| Compound | Symmetry | System | Theory | Remark | Result |
|---|---|---|---|---|---|
| Si(100)-(2×1):H with one H bonded to each Si of every dimer | - | band of the scissor of CH2 bonded to two C (mixed with the antisymmetric deformation of CH3 bonded to O; one mode per cell) at the reacting site after the step Si-H* + Si(nPr)(OMe)3 → Si-Si(nPr)(OMe)2* + MeOH, 1.2 nm² cell | r2SCAN+rVV10 | the product may have lower forms | harmonic frequency 1464 1/cm |
| amorphous oxide of In and Ga in the atomic ratio 1:1 | - | Ga atom (bonded to 4 O at 1.82 to 1.88 Å) (the lower in coupling of 2 such), defect-free, quenched sample 3 | HSE06 on r2SCAN geometries | such values missed their lab check; a learned potential made the glass | ⁷¹Ga C_Q -9.9 MHz |
| gas-phase dissociative electron attachment e⁻ + Mg(SMe)2 → Mg(SMe) + SMe⁻ | - | - | ωB97M-V//ωB97X-D3(BJ) | not checked against measurements | thermodynamic threshold energy at 0 K 1.44 eV |
| the gas-phase ion-pair formation e⁻ + NbF → Nb⁺ + F⁻ + e⁻ | - | - | PBE0-D3(BJ)//ωB97X-D3(BJ) | not checked against measurements; an atom's spin-orbit lowering may be too small | thermodynamic threshold energy at 0 K 9.35 eV |
| wurtzite ZnO | - | (0001) film at -3% biaxial strain | r2SCAN+rVV10 | not checked against measurements | vL along c at constant D 7.13 km/s |
| EtOH adsorbed on bare NiSi(010), in the setting Pnma, whose b is the shortest axis | - | coverage 0.89 per nm², intact | rev-vdW-DF2 | not checked against measurements; the thin slab distorts; the surface is metastable, as it has a lower form | adsorption energy (negative if bound) -0.98 eV |
| appearance of O⁺ from gaseous TeO2(OH) under electron impact (co-products: TeO(OH) + 2 e⁻) | - | - | PBE0-D3(BJ)//ωB97X-D3(BJ) | not checked against measurements | thermodynamic threshold energy at 0 K 16.33 eV |
| hydroxylated hexagonal La2O3(0001), with 10.0 OH per nm² | - | Cl atom (in ClMoO2; bonded to Mo) of the adsorbed product of the step O-H* + MoO2Cl2 → O-MoO2Cl* + HCl, coverage 0.83 per nm² | r2SCAN on r2SCAN+rVV10 geometries | one of several forms of this termination; the surface is metastable, as it has a lower form; the product may have lower forms; a little less sure, as it converged slowly | Cl Bader charge (core-hole state, incl. hole charge) 0.05 e; ΔN_Bader of the adsorbate (core-hole state minus ground state, overestimates charge transfer) 0.26 |
| the gas-phase dissociative ionization e⁻ + MoCp(CO) → MoCp + CO⁺ + 2 e⁻ | - | - | ωB97M-V//ωB97X-D3(BJ) | not checked against measurements; a ground state's spin is unsure | thermodynamic threshold energy at 0 K 16.25 eV |
| AlCo | Pm-3m, #221 | isolated [111] nanowire with a diameter of 0.84 nm, made, 24 atoms per repeat, as Al12Co12 | PBEsol | - | mean bond-length relaxation (d_relaxed − d_ideal)/d_ideal from the ideal cut -1.1 %; maximum internuclear distance across the wire 6.9 Å |
| ordered In0.125Al0.875N | Cm, #8 | S_N, an ordered alloy, on the 2a site with 4 Al neighbours at a mean 1.94 Å | HSE06 + a hydrogenic model with r2SCAN's band mass | the host's gap may be too narrow; this method missed its lab check | (+/0) thermodynamic transition level above the valence band edge 4.50 eV; (+/0) thermodynamic transition level below the conduction band edge 0.05 eV |
| Si2H6/W(110), clean surface | - | coverage 0.88 per nm², intact | r2SCAN+rVV10 | partly dissociated, with a bond stretched by over 18%; at best metastable, as a reacted form is lower in r2SCAN+rVV10; some Bader basins are ill defined | Q_Bader(adsorbate), net -1.12 e |